{"formula": "Ni₈Ir₁₈Au", "sg": "Immm", "case": "(3 1 0) slab, spin polarisation off", "xc": "r2SCAN meta-GGA", "work function [eV]": 5.1}
{"formula": "NdSiC6", "sg": "P6/mmm", "xc": "r2SCAN+rVV10", "remark": "4f moments left out", "magnetic moment [μB/atom]": 0.0}
{"formula": "Cu8As3Se", "sg": "Pmma", "xc": "r2SCAN meta-GGA", "density [g/cm³]": 7.93, "energy above competing phases [meV/atom]": 50, "cohesive energy [eV/atom]": 3.52, "states at Fermi level [per eV per atom]": 0.31}
{"formula": "BiSbO₃", "sg": "Imma", "xc": "r2SCAN meta-GGA", "calculated least direct gap [eV]": 3.07}
{"formula": "Nb", "sg": "P4₂/mnm", "xc": "r2SCAN meta-GGA", "mean surface energy of the equilibrium shape [J/m²]": 2.35, "share of the equilibrium shape on its main form of face [%]": 17, "flatness of the equilibrium shape": 1, "elongation of the equilibrium shape": 1, "sphericity of the equilibrium shape": 0.98, "formation energy of a 5 nm particle [eV per atom]": 0.410, "experimental value": "Nb (Im-3m): mean surface energy 2.1 J/m² (high temperature, printed temperature unit doubtful)"}
{"formula": "Ni₂Ga₃", "sg": "P3̄m1", "xc": "the RPA on formation and cohesion (on r2SCAN's orbitals)", "formation energy by the RPA [eV per atom]": -0.36, "cohesive energy by the RPA [eV per atom]": 3.70}
{"formula": "AlSiS3", "sg": "P-1", "xc": "optB86b-vdW", "density [g/cm³]": 2.28, "energy above competing phases [meV/atom]": 99}
{"formula": "CuAlF₄", "sg": "P2₁/c", "xc": "HSE06 hybrid DFT", "calculated band gap [eV]": 3.9}